First-principles data

| Formula | Space group | Case | Theory | Remark | Result |
|---|---|---|---|---|---|
| monoclinic CuSnSbSe$_{3}$ | P2$_{1}$/m | neutral tin self-interstitial, 24-atom simulation cell, with respect to the elemental phases | HSE06 | doubtful: it includes the strain energy of another functional's geometry | formation energy 1.61 eV |
| orthorhombic YB$_{2}$C | Pbam | - | PET-OMat-S (machine-learned potential) | - | shear modulus (Hill average) 141.4 GPa; Young's modulus (Hill average) 334.1 GPa; Poisson's ratio (Hill average) 0.182; longitudinal speed of sound in a polycrystal 8.752 km/s; transverse speed of sound in a polycrystal 5.459 km/s; elastic Debye temperature 812.1 K |